Simulation summary

an extra Ir atom in phosphosilicate glass with one P to eight Si, charge 0, mean over cells' lowest sites
functional: DD-PBE0 on r²SCAN geometries
remark: not checked against measurements; the glass is a bond-switching model
incorporation energy relative to an isolated Ir atom: -2.11 eV

fluorine-passivated Si(100)-2×1 surface with a single F on every dimer atom, C atom (bonded to 3 H and N; C-N 1.47 Å; one of 2 alike) of intact adsorbed Zr(NMe2)4, coverage 0.85 per nm²
functional: r²SCAN ΔSCF on r²SCAN+rVV10 geometries
remark: its lab check passed, but had no case like this; at best metastable, as a reacted form is lower
C 1s binding energy (referenced to the vacuum level of the adsorbate-free surface, calibrated to one measured line): 291.52 eV